Within HSE06-D3(BJ)//r2SCAN+rVV10 with a ωB97M-V cluster correction, the etch step (*O)3Si(OH) + H2O(g) + H2O(g) → (*O)2Si(OH)2 + *OH + H2O(g) (H2O breaking the Si-O back bond, with a second H2O as the proton's relay) on amorphous SiO<sub>2</sub> with a free OH density of 1.4 nm⁻² (four-coordinate Si site, Si-O = 1.62/1.63/1.65/1.66 Å in the initial state, 1.66 Å bond dissociates, 1.45 nm² periodic cell) (remark: not checked against measurements; one patch of a glass that a learned potential made; one site of one small amorphous model; the surface is metastable, as it has a lower form) is found to have a co-adsorption energy of the two reactant molecules (negative if bound) of -1.29 eV, a ΔE (separated reactants → separated products) of -1.71 eV, an energy change on forming the adsorbed products from the separated reactants of -2.14 eV and a desorption energy E<sub>des</sub> of the volatile product of 0.43 eV.